First-principles data

With r2SCAN ΔSCF on r2SCAN+rVV10 geometries, we obtain for a surface N atom (bonded to N and 3 Si; 2.5 Å below the adsorbate-free surface's top heavy atom) beside reacted XeF2 (split into Xe (with no bond to the surface) and 2 × F (on Si)) on a-Si3N4 with 4.3 NH2/nm² and 4.3 NH/nm² (adsorbed at an areal density of 0.86/nm²) (remark: its lab check passed, but had no case like this; one small patch, and a learned potential made the glass; the surface is metastable, as it has a lower form; other products may be lower) a core-level N 1s binding energy (from the vacuum level of the adsorbate-free surface, calibrated to one measured line) of 403.64 eV, a core-level N 1s binding-energy shift (relative to the substrate's own line) of 2.63 eV, an initial-state part of the N 1s shift (relative to the substrate's own line) of 2.82 eV and a final-state (screening) part of the N 1s shift (relative to the substrate's own line) of -0.19 eV.
With r2SCAN ΔSCF on r2SCAN+rVV10 geometries, we obtain for an N atom (in a molecule with no bond to the surface; bonded to 2 C and Si; accepting an H bond from O) of intact adsorbed SiMe3(NMe2) on a-SiO2 (4.1 OH/nm²) (adsorbed at an areal density of 0.69/nm²) (remark: its lab check passed, but had no case like this; one small patch, and a learned potential made the glass; the surface is metastable, as it has a lower form) a core-level N 1s binding energy (from the vacuum level of the adsorbate-free surface, calibrated to one measured line) of 404.50 eV.